DFT results

Q: What does LDA+SOC give for the (001) face of bcc In (9.3 Å film)?
A: The work function is 4.15 eV.
Experimentally, In (I4/mmm) has a work function of 4.02 eV.